Computed values

## BeHg4Se5 in I-4
r²SCAN results
formation energy: -0.36 eV per atom

## RhAl3 in P6_3/mmc
OFR2 results
formation energy: -0.65 eV per atom

## V2RuPt in Cmmm
SevenNet-0 (machine-learned potential) results
formation energy: -0.39 eV per atom

## Sr2RuAuZn6 in C2/m
BEEF-vdW results
remark: doubtful: it includes the strain energy of another functional's geometry
formation energy: -0.19 eV per atom